Relaxed structures from a DFT study of the gas-phase protolysis TiCpCl3 + HI → TiCpCl2I + HCl

They can include metastable forms and fragments. Learned potentials proposed many of the starting structures.

A free molecule (5 C, 2 Cl, 5 H, 1 I and 1 Ti atoms, singlet), relaxed in ωB97X-D3(BJ):
14
pbc="F F F"
Ti 0.343 -0.94 -0.656
C -1.298 0.173 0.574
H -2.269 -0.302 0.71
C -0.923 1.012 -0.499
H -1.554 1.297 -1.338
C 0.448 1.339 -0.338
H 1.054 1.919 -1.035
C 0.906 0.737 0.863
H 1.925 0.775 1.247
C -0.165 0.008 1.421
H -0.126 -0.606 2.319
Cl -0.43 -1.033 -2.718
Cl 2.517 -1.212 -0.898
I -0.428 -3.167 0.347
